Computed values

rhombohedral Ca2RhAl3 (R-3m) by r²SCAN => interband ε2 (3 eV) 9.0, interband ε2 (5 eV) 6.9
tetragonal LaMgGeSi (I4_1/amd) by r²SCAN => interband ε2 (0.5 eV) 44, interband ε2 (0.75 eV) 31, interband ε2 (1 eV) 27, interband ε2 (1.25 eV) 23, interband ε2 (1.5 eV) 21, interband ε2 (2 eV) 21